First-principles data

- Ag2TeO3 [P2_1/c, no. 14], hole trapped by its own lattice distortion: r2SCAN E_trap 0.36 eV, level position above the VBM 1.06 eV, distortion energy E_dist 0.70 eV, barrier height for site-to-site hopping 0.20 eV
- SrW2O6 (0 2 1) surface [C2/m, no. 12], O termination above O and W: r²SCAN+U E_surf 0.74 J/m^2